Relaxed structures from a DFT study of C on Ge's site at the perfect screw dislocation in Ge (Fd-3m)

They can include metastable forms and reference structures, such as a clean host or a free molecule. Learned potentials proposed many of the starting structures, and made any amorphous part.

The defect in the dipole's cell (CGe575, charge -2), relaxed in r2SCAN:
576
Lattice="21.2816 -19.7002 2.0054 20.7081 19.7002 -2.014 0 0 16.0607" pbc="T T T"
Ge 30.172 10.245 -1.003
Ge 27.839 9.469 -0.772
Ge 13.866 6.904 -0.658
Ge 13.87 9.364 -0.718
Ge 16.187 10.207 -0.579
Ge 23.179 10.278 -0.568
Ge 25.489 13.588 -0.606
Ge 18.555 6.138 -0.489
Ge 25.536 6.147 -0.547
Ge 20.87 6.982 -0.478
Ge 20.859 9.442 -0.52
Ge 16.184 12.668 -0.544
Ge 23.17 12.741 -0.514
Ge 18.499 13.508 -0.468
Ge 18.592 3.681 -0.341
Ge 18.474 15.967 -0.328
Ge 20.78 16.82 -0.309
Ge 20.711 19.276 -0.054
Ge 16.461 0.379 -0.03
Ge 40.8 0.401 0.005
Ge 23.38 0.457 -0.045
Ge 14.202 -0.478 0.061
Ge 5.837 0.474 0.085
Ge 27.674 -0.254 0.222
Ge 29.996 0.563 0.295
Ge 25.755 -3.659 0.397
Ge 14.122 -2.941 0.381
Ge 5.712 2.923 0.367
Ge 36.063 3.626 0.396
Ge 33.746 2.762 0.53
Ge 28.025 -2.724 0.634
Ge 8.045 3.673 0.618
Ge 11.828 -6.297 0.747
Ge 11.841 -3.877 0.669
Ge 8.046 6.153 0.73
Ge 30.444 -6.949 0.893
Ge 31.322 6.926 0.88
Ge 30.458 -9.421 0.959
Ge 10.355 9.424 1.014
Ge 31.342 9.398 0.95
Ge 9.474 -6.993 1.085
Ge 10.361 6.957 1.09
Ge 32.766 -6.16 1.24
Ge 28.958 6.204 1.212
Ge 12.693 10.196 1.243
Ge 28.917 3.758 1.298
Ge 26.679 10.284 1.285
Ge 26.676 12.753 1.348
Ge 32.762 -3.681 1.364
Ge 7.067 -2.775 1.44
Ge 12.755 2.797 1.405
Ge 15.05 6.106 1.4
Ge 24.362 6.998 1.448
Ge 17.361 9.402 1.445
Ge 24.354 9.46 1.42
Ge 22.043 6.164 1.535
Ge 17.371 6.943 1.492
Ge 19.679 10.243 1.487
Ge 19.668 12.702 1.533
Ge 15.008 13.486 1.452
Ge 21.983 13.542 1.519
Ge 4.753 -3.643 1.566
Ge 35.096 -2.938 1.605
Ge 26.678 2.593 1.603
Ge 15.073 3.643 1.555
Ge 10.763 -0.566 1.677
Ge 19.769 2.859 1.7
Ge 22.075 3.705 1.672
Ge 21.95 16.001 1.667
C 26.641 0.508 1.831
Ge 34.948 -0.49 1.885
Ge 17.558 -0.453 2.036
Ge 24.738 -0.247 1.956
Ge 2.287 0.437 1.987
Ge 12.982 0.373 1.976
Ge 19.862 0.406 1.978
Ge 37.274 0.373 1.99
Ge 6.975 -0.339 2.116
Ge 20.034 -16.843 2.272
Ge 22.339 -15.986 2.291
Ge 22.294 -3.629 2.29
Ge 17.601 -2.911 2.274
Ge 24.617 -2.751 2.33
Ge 22.318 -13.527 2.43
Ge 19.984 -6.972 2.436
Ge 22.304 -6.106 2.447
Ge 15.293 -3.76 2.389
Ge 37.246 2.823 2.353
Ge 4.539 3.741 2.38
Ge 17.657 -12.758 2.475
Ge 24.631 -12.683 2.508
Ge 17.657 -10.293 2.528
Ge 24.631 -10.223 2.542
Ge 19.977 -9.44 2.48
Ge 15.3 -6.219 2.526
Ge 15.335 -13.604 2.568
Ge 26.954 -6.919 2.621
Ge 10.63 -2.893 2.616
Ge 12.973 -9.514 2.736
Ge 26.947 -9.376 2.683
Ge 12.985 -7.058 2.741
Ge 29.281 -3.639 2.722
Ge 32.54 3.647 2.662
Ge 29.283 -6.107 2.846
Ge 9.2 3.011 2.752
Ge 32.544 6.111 2.809
Ge 30.04 0.61 2.886
Ge 9.106 0.6 3.046
Ge 30.173 10.254 3.014
Ge 33.975 -7.049 3.243
Ge 8.3 -6.132 3.162
Ge 30.194 3.003 3.212
Ge 11.545 6.115 3.17
Ge 8.318 -3.656 3.285
Ge 11.55 3.645 3.317
Ge 27.845 6.998 3.279
Ge 13.862 9.4 3.305
Ge 27.845 9.463 3.268
Ge 31.593 -2.914 3.399
Ge 25.544 6.132 3.418
Ge 13.87 6.933 3.366
Ge 16.188 10.215 3.437
Ge 23.175 10.269 3.443
Ge 25.484 13.575 3.396
Ge 27.754 -0.198 3.509
Ge 18.546 6.131 3.524
Ge 20.864 6.974 3.531
Ge 20.855 9.434 3.491
Ge 16.178 12.674 3.471
Ge 23.167 12.731 3.498
Ge 18.493 13.517 3.549
Ge 36.278 -3.756 3.604
Ge 3.545 -2.839 3.634
Ge 16.268 2.819 3.622
Ge 25.554 3.654 3.553
Ge 38.585 -2.912 3.703
Ge 23.231 2.893 3.711
Ge 18.58 3.671 3.667
Ge 18.468 15.977 3.692
Ge 20.774 16.824 3.711
Ge 38.521 -0.453 3.937
Ge 23.397 0.446 3.92
Ge 3.378 -0.394 3.985
Ge 21.086 -0.416 3.975
Ge 16.323 0.372 3.988
Ge 33.898 0.361 4.014
Ge 40.825 0.401 3.99
Ge 20.687 19.279 3.988
Ge 14.001 -0.49 4.109
Ge 5.637 0.461 4.067
Ge 23.517 -16.808 4.271
Ge 18.853 -16.031 4.315
Ge 18.781 -3.723 4.294
Ge 21.089 -2.866 4.265
Ge 31.666 -0.58 4.308
Ge 21.145 -12.72 4.448
Ge 18.8 -6.181 4.435
Ge 25.762 -3.628 4.389
Ge 14.119 -2.939 4.394
Ge 5.708 2.924 4.384
Ge 36.054 3.64 4.424
Ge 18.829 -13.569 4.46
Ge 25.805 -13.501 4.518
Ge 21.142 -10.257 4.489
Ge 23.459 -9.41 4.532
Ge 16.485 -7.026 4.518
Ge 23.463 -6.944 4.48
Ge 28.01 -2.633 4.502
Ge 14.162 -12.784 4.624
Ge 16.482 -9.485 4.551
Ge 25.779 -6.095 4.58
Ge 11.785 -3.69 4.646
Ge 33.734 2.794 4.575
Ge 28.126 -12.683 4.692
Ge 14.167 -10.33 4.692
Ge 28.128 -10.225 4.707
Ge 11.782 -6.171 4.748
Ge 7.986 3.861 4.675
Ge 7.999 6.282 4.761
Ge 30.459 -6.986 4.911
Ge 31.356 6.951 4.886
Ge 30.457 -9.443 4.974
Ge 10.362 9.429 5.034
Ge 31.356 9.416 4.961
Ge 9.467 -6.977 5.107
Ge 10.355 6.971 5.103
Ge 32.816 -6.295 5.239
Ge 29.042 6.144 5.242
Ge 32.835 -3.874 5.332
Ge 29.033 3.666 5.343
Ge 12.692 10.211 5.291
Ge 26.661 10.304 5.294
Ge 7.075 -2.816 5.42
Ge 15.049 6.091 5.414
Ge 24.366 6.968 5.442
Ge 24.354 9.439 5.422
Ge 26.659 12.762 5.364
Ge 12.763 2.761 5.455
Ge 22.038 6.168 5.546
Ge 17.369 6.937 5.509
Ge 17.362 9.4 5.46
Ge 19.682 10.242 5.5
Ge 19.672 12.703 5.544
Ge 15.012 13.486 5.478
Ge 21.99 13.547 5.531
Ge 4.756 -3.664 5.567
Ge 35.11 -2.943 5.617
Ge 26.699 2.92 5.6
Ge 15.081 3.622 5.575
Ge 9.075 0.554 5.692
Ge 19.756 2.858 5.71
Ge 22.056 3.713 5.69
Ge 21.96 16.009 5.678
Ge 26.816 0.476 5.766
Ge 35.154 -0.48 5.916
Ge 19.873 0.403 5.937
Ge 17.576 -0.452 5.987
Ge 6.858 -0.387 5.981
Ge 24.513 -0.381 5.986
Ge 37.417 0.374 6.003
Ge 12.867 0.33 6.141
Ge 2.281 0.435 6.055
Ge 20.04 -16.845 6.281
Ge 22.346 -15.994 6.301
Ge 22.257 -3.682 6.311
Ge 17.6 -2.907 6.277
Ge 24.568 -2.833 6.342
Ge 22.325 -13.533 6.442
Ge 15.294 -3.757 6.405
Ge 37.268 2.82 6.357
Ge 4.535 3.742 6.393
Ge 17.653 -12.757 6.493
Ge 24.638 -12.687 6.523
Ge 17.651 -10.296 6.544
Ge 19.969 -9.452 6.497
Ge 19.966 -6.991 6.454
Ge 15.307 -6.215 6.531
Ge 22.281 -6.142 6.462
Ge 15.333 -13.598 6.594
Ge 24.634 -10.228 6.553
Ge 26.96 -6.941 6.626
Ge 29.283 -3.647 6.622
Ge 9.2 2.883 6.618
Ge 12.979 -9.496 6.719
Ge 26.958 -9.409 6.691
Ge 12.984 -7.035 6.704
Ge 32.501 3.638 6.708
Ge 29.28 -6.115 6.842
Ge 10.629 -3.02 6.778
Ge 32.523 6.112 6.833
Ge 31.705 -0.626 6.959
Ge 30.174 10.253 7.026
Ge 10.735 -0.609 7.065
Ge 8.28 -6.131 7.185
Ge 11.525 6.112 7.181
Ge 27.836 7.027 7.248
Ge 33.973 -7.032 7.31
Ge 8.278 -3.661 7.33
Ge 31.616 -3.037 7.257
Ge 11.507 3.639 7.305
Ge 13.872 9.362 7.314
Ge 27.84 9.478 7.255
Ge 30.191 2.875 7.374
Ge 13.866 6.903 7.376
Ge 25.489 13.585 7.422
Ge 18.557 6.137 7.54
Ge 25.524 6.192 7.462
Ge 20.872 6.983 7.549
Ge 20.859 9.442 7.508
Ge 16.188 10.207 7.454
Ge 23.183 10.269 7.451
Ge 16.184 12.668 7.488
Ge 23.171 12.735 7.51
Ge 36.28 -3.757 7.619
Ge 3.566 -2.842 7.64
Ge 16.284 2.827 7.648
Ge 25.534 3.74 7.604
Ge 18.499 13.51 7.564
Ge 38.582 -2.909 7.731
Ge 23.228 2.894 7.712
Ge 18.589 3.679 7.688
Ge 18.475 15.969 7.706
Ge 20.781 16.82 7.724
Ge 27.846 -0.392 7.944
Ge 33.836 0.32 7.88
Ge 23.287 0.437 7.944
Ge 38.514 -0.455 8.003
Ge 3.516 -0.393 8.007
Ge 20.99 -0.419 8.002
Ge 16.471 0.379 7.987
Ge 40.8 0.403 8.032
Ge 20.708 19.277 7.977
Ge 14.207 -0.473 8.084
Ge 5.834 0.474 8.116
Ge 23.51 -16.806 8.296
Ge 18.865 -16.024 8.326
Ge 18.764 -3.723 8.309
Ge 21.07 -2.873 8.281
Ge 30.051 0.55 8.311
Ge 25.762 -3.652 8.414
Ge 14.123 -2.936 8.408
Ge 5.71 2.923 8.396
Ge 36.064 3.624 8.426
Ge 18.837 -13.566 8.471
Ge 25.807 -13.499 8.542
Ge 21.15 -12.72 8.458
Ge 21.144 -10.261 8.502
Ge 23.46 -9.417 8.545
Ge 16.47 -7.029 8.536
Ge 23.455 -6.957 8.494
Ge 18.786 -6.184 8.45
Ge 14.146 -12.775 8.644
Ge 16.474 -9.489 8.568
Ge 25.773 -6.115 8.586
Ge 28.085 -2.813 8.551
Ge 33.75 2.755 8.556
Ge 8.042 3.674 8.649
Ge 14.147 -10.307 8.706
Ge 11.842 -3.873 8.698
Ge 28.12 -12.66 8.76
Ge 28.126 -10.205 8.752
Ge 11.83 -6.293 8.777
Ge 8.045 6.154 8.76
Ge 30.46 -6.971 8.913
Ge 31.35 6.97 8.91
Ge 30.463 -9.434 8.994
Ge 31.359 9.43 8.982
Ge 9.476 -6.987 9.114
Ge 10.358 6.961 9.129
Ge 10.356 9.43 9.052
Ge 28.997 6.277 9.243
Ge 32.774 -6.167 9.27
Ge 28.983 3.858 9.321
Ge 12.696 10.195 9.277
Ge 26.679 10.288 9.315
Ge 32.786 -3.687 9.382
Ge 12.757 2.796 9.437
Ge 15.054 6.104 9.432
Ge 26.678 12.756 9.378
Ge 7.067 -2.776 9.468
Ge 17.374 6.941 9.523
Ge 24.357 7.014 9.479
Ge 17.365 9.401 9.476
Ge 24.351 9.471 9.45
Ge 19.682 10.244 9.518
Ge 15.009 13.485 9.486
Ge 21.987 13.536 9.548
Ge 4.752 -3.645 9.594
Ge 35.113 -2.941 9.636
Ge 26.706 2.918 9.607
Ge 15.074 3.641 9.589
Ge 22.042 6.169 9.566
Ge 19.669 12.702 9.564
Ge 10.772 -0.565 9.71
Ge 19.762 2.859 9.731
Ge 22.066 3.709 9.704
Ge 21.952 15.997 9.697
Ge 34.975 -0.494 9.911
Ge 26.641 0.455 9.903
Ge 24.383 -0.395 10.008
Ge 2.284 0.438 10.019
Ge 12.994 0.374 10.01
Ge 19.847 0.405 10.006
Ge 37.291 0.374 10.02
Ge 17.549 -0.452 10.065
Ge 6.977 -0.34 10.144
Ge 20.035 -16.841 10.302
Ge 22.341 -15.985 10.322
Ge 22.243 -3.695 10.324
Ge 17.6 -2.91 10.304
Ge 15.293 -3.755 10.418
Ge 24.549 -2.843 10.357
Ge 37.25 2.824 10.383
Ge 4.54 3.743 10.411
Ge 22.318 -13.525 10.46
Ge 17.654 -12.765 10.505
Ge 24.633 -12.682 10.538
Ge 19.966 -9.459 10.51
Ge 19.959 -6.999 10.466
Ge 22.273 -6.153 10.475
Ge 15.334 -13.608 10.598
Ge 17.649 -10.304 10.558
Ge 24.633 -10.221 10.57
Ge 26.956 -6.912 10.646
Ge 15.304 -6.212 10.555
Ge 10.632 -2.891 10.647
Ge 26.949 -9.371 10.712
Ge 29.305 -3.637 10.713
Ge 32.54 3.639 10.691
Ge 12.985 -9.497 10.765
Ge 12.991 -7.046 10.771
Ge 9.202 3.012 10.779
Ge 32.543 6.107 10.838
Ge 29.292 -6.11 10.852
Ge 30.072 0.594 10.959
Ge 30.176 10.265 11.047
Ge 9.109 0.601 11.073
Ge 8.302 -6.129 11.193
Ge 30.189 3.002 11.244
Ge 11.548 6.113 11.2
Ge 33.977 -7.051 11.276
Ge 8.319 -3.654 11.314
Ge 11.551 3.644 11.35
Ge 27.844 7.018 11.315
Ge 13.865 9.399 11.336
Ge 27.846 9.477 11.302
Ge 31.615 -2.895 11.403
Ge 13.872 6.932 11.397
Ge 25.486 13.575 11.428
Ge 25.523 6.198 11.481
Ge 20.856 9.436 11.523
Ge 16.191 10.215 11.469
Ge 23.177 10.269 11.481
Ge 16.179 12.673 11.503
Ge 23.169 12.73 11.531
Ge 36.28 -3.756 11.641
Ge 25.537 3.745 11.607
Ge 18.55 6.13 11.556
Ge 20.865 6.978 11.563
Ge 18.494 13.517 11.581
Ge 38.586 -2.911 11.739
Ge 3.547 -2.84 11.664
Ge 16.271 2.818 11.655
Ge 23.235 2.896 11.732
Ge 18.581 3.67 11.704
Ge 18.47 15.977 11.726
Ge 20.776 16.823 11.743
Ge 27.945 -0.336 11.912
Ge 38.52 -0.453 11.976
Ge 3.379 -0.394 12.014
Ge 21.012 -0.419 12.043
Ge 16.333 0.372 12.03
Ge 23.291 0.441 12.001
Ge 33.949 0.365 12.046
Ge 40.825 0.401 12.025
Ge 20.689 19.278 12.021
Ge 14.01 -0.493 12.146
Ge 5.639 0.461 12.096
Ge 23.518 -16.807 12.302
Ge 18.856 -16.029 12.346
Ge 18.77 -3.729 12.328
Ge 21.075 -2.874 12.301
Ge 31.729 -0.569 12.332
Ge 25.744 -3.631 12.437
Ge 14.122 -2.94 12.427
Ge 5.71 2.925 12.414
Ge 18.831 -13.568 12.491
Ge 25.806 -13.498 12.549
Ge 21.147 -12.72 12.479
Ge 21.141 -10.258 12.521
Ge 23.455 -6.95 12.51
Ge 18.793 -6.188 12.468
Ge 36.059 3.643 12.455
Ge 16.479 -9.489 12.583
Ge 23.46 -9.413 12.563
Ge 16.479 -7.029 12.55
Ge 25.773 -6.099 12.607
Ge 28.057 -2.761 12.572
Ge 33.742 2.794 12.603
Ge 14.162 -12.788 12.655
Ge 28.128 -12.679 12.723
Ge 14.164 -10.333 12.723
Ge 28.128 -10.22 12.737
Ge 11.787 -3.688 12.677
Ge 7.99 3.861 12.703
Ge 11.785 -6.167 12.78
Ge 8.001 6.283 12.79
Ge 30.447 -6.948 12.949
Ge 31.353 6.948 12.914
Ge 30.45 -9.418 13.007
Ge 31.355 9.414 12.991
Ge 9.47 -6.969 13.141
Ge 10.355 6.977 13.128
Ge 10.358 9.44 13.062
Ge 32.814 -6.291 13.269
Ge 29.037 6.143 13.271
Ge 12.69 10.215 13.319
Ge 26.66 10.307 13.332
Ge 32.816 -3.871 13.358
Ge 29.031 3.664 13.376
Ge 15.051 6.089 13.444
Ge 26.66 12.765 13.399
Ge 7.077 -2.816 13.451
Ge 12.77 2.751 13.48
Ge 17.371 6.937 13.539
Ge 24.36 6.984 13.512
Ge 17.364 9.399 13.49
Ge 24.351 9.451 13.474
Ge 19.683 10.242 13.532
Ge 15.009 13.486 13.508
Ge 4.759 -3.664 13.598
Ge 35.097 -2.941 13.647
Ge 26.694 2.925 13.622
Ge 15.083 3.62 13.607
Ge 22.036 6.172 13.58
Ge 19.673 12.703 13.575
Ge 21.991 13.547 13.562
Ge 9.078 0.553 13.718
Ge 19.762 2.858 13.744
Ge 22.062 3.718 13.715
Ge 21.963 16.008 13.709
Ge 17.574 -0.452 14.045
Ge 35.153 -0.479 13.97
Ge 6.86 -0.386 14.01
Ge 24.508 -0.379 14.015
Ge 19.869 0.407 14.02
Ge 37.417 0.373 14.047
Ge 26.809 0.495 13.977
Ge 2.283 0.435 14.086
Ge 12.87 0.325 14.175
Ge 20.042 -16.844 14.314
Ge 22.348 -15.993 14.333
Ge 22.252 -3.682 14.345
Ge 17.599 -2.908 14.314
Ge 15.294 -3.76 14.439
Ge 24.561 -2.828 14.391
Ge 37.268 2.82 14.39
Ge 4.538 3.742 14.424
Ge 22.326 -13.532 14.475
Ge 17.654 -12.756 14.525
Ge 19.968 -9.451 14.529
Ge 19.964 -6.991 14.486
Ge 22.279 -6.142 14.494
Ge 15.335 -13.596 14.626
Ge 24.64 -12.685 14.554
Ge 17.651 -10.295 14.576
Ge 24.633 -10.225 14.587
Ge 15.307 -6.218 14.565
Ge 9.203 2.882 14.647
Ge 26.959 -9.406 14.722
Ge 12.984 -7.037 14.736
Ge 26.951 -6.938 14.657
Ge 32.499 3.632 14.736
Ge 12.978 -9.498 14.75
Ge 29.232 -3.579 14.758
Ge 10.63 -3.021 14.809
Ge 29.255 -6.072 14.887
Ge 32.518 6.103 14.861
Ge 31.657 -0.618 14.98
Ge 10.734 -0.612 15.093
Ge 8.28 -6.13 15.219
Ge 11.526 6.11 15.204
Ge 33.967 -7.027 15.343
Ge 31.606 -3.026 15.288
Ge 11.514 3.636 15.325
Ge 27.831 7.015 15.282
Ge 8.279 -3.66 15.363
Ge 30.186 2.87 15.404
Ge 36.267 -3.757 15.65
Ge 3.568 -2.842 15.67
Ge 16.288 2.826 15.679
Ge 23.236 2.899 15.732
Ge 25.561 3.67 15.674
Ge 38.574 -2.911 15.761
Ge 33.799 0.326 15.917
Ge 38.514 -0.457 16.042
Ge 3.519 -0.393 16.037
Ge 21.057 -0.41 16.067
Ge 23.512 -16.806 16.327
Ge 18.772 -3.718 16.342
Ge 21.079 -2.862 16.319
Ge 18.865 -16.023 16.358
Ge 18.837 -13.564 16.503
Ge 21.15 -12.718 16.49
Ge 21.144 -10.259 16.534
Ge 23.455 -6.952 16.527
Ge 18.792 -6.178 16.485
Ge 25.809 -13.499 16.574
Ge 16.474 -9.488 16.601
Ge 23.459 -9.413 16.579
Ge 16.474 -7.028 16.569
Ge 25.772 -6.119 16.622
Ge 14.142 -12.777 16.675
Ge 14.145 -10.309 16.737
Ge 28.122 -12.66 16.789
Ge 28.125 -10.205 16.784
